Relaxed structures from a DFT study of the aqueous cleavage of the Si-O bond of Si(OSiH3)3-OH (a cluster model of SiO2) by H3PO4 with H3O⁺; 3 further explicit waters, its parts already together

They can include metastable forms and fragments. Learned potentials proposed many of the starting structures.

An intermediate (22 H, 12 O, 1 P and 4 Si atoms, charge +1, singlet), relaxed in B3LYP-D4 in a continuum of water:
39
pbc="F F F"
Si -0.088 1.543 3.211
O -0.708 1.615 1.678
Si -0.573 0.782 0.28
O -1.587 -0.393 -0.208
Si -1.898 -2.004 -0.039
O 0.617 1.238 -0.773
Si 1.626 2.539 -0.991
O -1.799 1.993 -0.476
O 2.066 -1.988 -0.251
P 1.882 -1.117 1.01
O 2.121 -2.002 2.244
O 3.04 -0.057 0.929
O 0.52 -0.459 1.098
O 0.162 -2.718 3.644
O -1.469 -0.984 -3.487
O 1.15 -0.958 -2.414
O -2.284 1.545 -2.936
H -0.55 2.762 3.911
H 1.394 1.519 3.17
H -0.587 0.339 3.917
H -3.184 -2.272 -0.719
H -2.016 -2.351 1.398
H -0.825 -2.815 -0.654
H 2.231 2.923 0.305
H 0.852 3.679 -1.536
H 2.666 2.116 -1.953
H -1.661 2.942 -0.322
H 1.734 -1.616 -1.152
H 1.289 -2.3 2.809
H -2.018 1.845 -1.474
H -0.568 -3.029 3.082
H -0.196 -1.944 4.11
H 0.987 -0.06 -2.053
H -3.233 1.587 -3.133
H -0.541 -1.078 -3.183
H 3.072 0.594 1.655
H 1.827 -0.846 -3.101
H -1.446 -1.185 -4.435
H -2.005 0.616 -3.161
